DFT results

Calculations on ordered Hg$_{0.25}$Zn$_{0.75}$Te (#215) with r2SCAN+rVV10 yield a crystallographic density D$_x$ of 6.35 g/cm^3, a decomposition energy (negative if stable) of 10 meV/atom and a cohesive energy (E$_{coh}$) of 2.41 eV atom⁻¹.
Calculations on interstitial Fe in Ti8C3N2 (C2/m) with DFT-PBEsol yield a Fe binding energy (one added atom) of -2.88 eV, a ΔV on adding one Fe atom of 11.6 Å^3 and a total magnetic moment of the cell with one extra Fe atom relative to the pristine cell of 0.00 Bohr magnetons.
Calculations on LaAg$_3$S$_3$ (#148) with DFT-r2SCAN yield an atomic volume of 22.9 Å^3/atom.
Calculations on Li3Cu6Al (P21/m) with DFT-r2SCAN yield a shear modulus μ of 37 GPa and a Young's modulus of 95 GPa.
With r2SCAN+rVV10, we obtain for a (100)-oriented surface of fcc Zn a surface energy γ of 1.08 J/m^2. Experimentally, Zn (hcp, P63/mmc) has a mean surface energy of 0.8 J/m².
With a hydrogen-like model (on r2SCAN's band mass), we obtain for the point defect $\mathrm{As_{Te}}$ in ZnTe (#216) (remark: a hydrogen-like estimate) an acceptor level above the VBM of 0.07 eV and an ionization energy of the deepest defect level, measured from the nearer band edge of 0.07 eV.
With DFT-r2SCAN, we obtain for ordered ZnTe$_{0.75}$S$_{0.25}$ (#215) a shear modulus μ of 28 GPa and a Young's modulus of 72 GPa.
With DFT-HSE06, we obtain for CsPO2NH (R-3) a theoretical direct band gap of 6.88 eV.
With DFT-r2SCAN, we obtain for A-type Dy$_2$O$_3$ a ΔE$_f$ of -3.87 eV atom⁻¹. In experiments on Dy2O3 (Ia-3), the formation enthalpy is -1866 kJ/mol (298 K).
Calculations on a (112)-oriented surface of LiPd$_2$Tl (#139) with DFT-r2SCAN yield a work function φ of 4.07 eV.
With r2SCAN+rVV10, we obtain for V$_5$Mo$_4$Al (#12) a shear modulus μ of 68 GPa and a Young's modulus of 184 GPa.
With DFT-r2SCAN, we obtain for Ca$_3$Nb$_2$O$_8$ (#166) a shear modulus μ of 44 GPa and a Young's modulus of 114 GPa.
With r2SCAN+rVV10, we obtain for Hg$_3$BeS$_4$ (#121) a total magnetic moment per atom of 0.00 Bohr magnetons per atom.
Calculations on Ba2PtTe (Fm-3m) with DFT-r2SCAN yield a crystallographic density D$_x$ of 7.45 g/cm^3, a decomposition energy (negative if stable) of 218 meV/atom and a cohesive energy (E$_{coh}$) of 4.30 eV atom⁻¹.
Calculations on Ni$_2$PtGa (#123) with DFT-r2SCAN yield a shear modulus μ of 91 GPa and a Young's modulus of 239 GPa.
With DFT-r2SCAN, we obtain for Gd2Ge2O7 (P1) (remark: the magnetic order is undecided) a max. atomic moment of 6.88 Bohr magnetons, a magnetisation μ$_{0M}$ of 0.00 T and a min(E$_{non}$-FM) − E$_{FM}$ of -1 meV per magnetic atom.